Pca2_1 HfO$_2$ (111) slab in vacuum (5 cation layers), polarization along c, 2 OH⁻ adsorbed on the positive surface and 2 H⁺ on the negative surface per 45 Å² cell
functional: r²SCAN+rVV10
remark: not checked against measurements; sensitive to the arrangement of H; the k-mesh can miss a band edge
χ (bulk CBM, P⁺ surface): 0.65 eV
bulk-referenced electron affinity (negative polarization face): 0.58 eV

Pca2_1 Hf$_{0.5}$Zr$_{0.5}$O$_2$ (001) slab in vacuum (2 cation layers), polarization along the c axis, alternating Hf/Zr layers, OH⁻ added to the positive side and H⁺ to the negative side, 1 of each per 26 Å² surface cell
functional: one-shot HSE06 on r²SCAN+rVV10 orbitals and geometries
remark: not checked against measurements; it may have no barrier to the lower form; sensitive to the arrangement of H; only metastable; the k-mesh can miss a band edge
χ (bulk CBM, P⁺ surface): 1.91 eV
bulk-referenced electron affinity (negative polarization face): 1.53 eV